Formula; System; Theory; Remark; Result
pristine TiN(100); "C atom (in C2H5; bonded to 2 H and C, and to Ti of the surface) of the adsorbed product of the step GaEt3 → GaEt2* + Et*, θ = 0.86 nm⁻²"; r2SCAN+rVV10; the product may have lower forms; "shortest bond length C-H 1.09 Å; longest bond length C-H 1.10 Å; bond length C-C 1.52 Å; bond length C-Ti (to the surface) 2.20 Å; height above the adsorbate-free surface's top heavy atom 2.2 Å"
uncovered (110) face of tungsten; "C atom (in C8H21N2Si; bonded to 3 H and C, and to W of the surface) of reacted SiH2(NEt2)2 (split into C8H21N2Si (on W) and H (on W)), θ = 0.67 nm⁻²"; r2SCAN+rVV10; other products may be lower; "shortest bond length C-H 1.09 Å; longest bond length C-H 1.14 Å; bond length C-C 1.53 Å; bond length C-W (to the surface) 2.58 Å; height above the adsorbate-free surface's top heavy atom 2.6 Å"
pristine Cu₂O(111); "C atom (in C11H19O2; bonded to 3 H and C; one of 6 alike) of reacted 2,2,6,6-tetramethyl-3,5-heptanedione (enol) (split into C11H19O2 (on Cu) and H (on O)), θ = 0.81 nm⁻²"; r2SCAN+rVV10; "another termination may be more stable; the surface is metastable, as it has a lower form; includes a rearrangement of the slab; other products may be lower"; "shortest bond length C-H 1.09 Å; longest bond length C-H 1.10 Å; bond length C-C 1.53 Å; height above the adsorbate-free surface's top heavy atom 2.4 Å"
bare β-Si3N4(0001); "C atom (bonded to 2 H, C and Al; one of 2 alike) of intact adsorbed AlEt3, coverage 0.67 per nm²"; r2SCAN+rVV10; "the surface is metastable, as it has a lower form; at best metastable, as a reacted form is lower"; "shortest bond length C-H 1.09 Å; longest bond length C-H 1.10 Å; bond length C-C 1.53 Å; bond length C-Al 1.95 Å; height above the adsorbate-free surface's top heavy atom 2.3 Å"
(-111)-oriented monoclinic ZrO₂ after surface hydroxylation (4.5 × 10¹⁴ OH/cm² in bridging sites); C atom (bonded to 3 H and O) of intact adsorbed Hf(MeCp)2Me(OMe), θ = 0.75 nm⁻²; r2SCAN+rVV10; -; "shortest bond length C-H 1.09 Å; longest bond length C-H 1.10 Å; bond length C-O 1.42 Å; height above the adsorbate-free surface's top heavy atom 1.7 Å"
hydroxylated wurtzite ZnO(10-10), with 3.0 terminal OH, 3.0 bridging OH and 3.0 H2O per nm²; "C atom (in C6H18N3Sn; bonded to 3 H and N; one of 6 alike) of the adsorbed product of the step O-H* + Sn(NMe2)4 → O-Sn(NMe2)3* + HNMe2, coverage 0.75 per nm²"; r2SCAN+rVV10; the product may have lower forms; "shortest bond length C-H 1.09 Å; longest bond length C-H 1.10 Å; bond length C-N 1.45 Å; height above the adsorbate-free surface's top heavy atom 3.6 Å"
bare (010)-oriented β-Ga₂O₃ surface; "C atom (in C4H10Al; bonded to 2 H, C and Al, and to Ga of the surface) of reacted AlEt3 (split into C4H10Al (on Ga and O) and C2H5 (on Ga)), θ = 0.73 nm⁻²"; r2SCAN+rVV10; "the surface is metastable, as it has a lower form; other products may be lower"; "shortest bond length C-H 1.10 Å; longest bond length C-H 1.11 Å; bond length C-C 1.54 Å; bond length C-Al 2.15 Å; bond length C-Ga (to the surface) 2.13 Å; height above the adsorbate-free surface's top heavy atom 1.8 Å"
amorphous Si2N2O with 1.7 NH2, 3.4 OH and 3.4 NH per nm²; "C atom (bonded to 3 H and In; one of 3 alike) of intact adsorbed InMe3, coverage 0.85 per nm²"; r2SCAN+rVV10; "one small patch, and a learned potential made the glass; the surface is metastable, as it has a lower form"; "shortest bond length C-H 1.09 Å; longest bond length C-H 1.10 Å; bond length C-In 2.19 Å; height above the adsorbate-free surface's top heavy atom 0.9 Å"